First-principles data

- Si$_{2}$H$_{6}$ adsorbed on bare α-quartz SiO$_{2}$(0001) with siloxane-bridge termination, associative (non-dissociative) adsorption at 0.70 nm⁻²: r²SCAN+rVV10 shortest nonbonded distance from adsorbate H to surface Si 3.11 Å, largest change in Si-Si bond length on adsorption 0.004 Å, largest change in Si-H bond length on adsorption -0.003 Å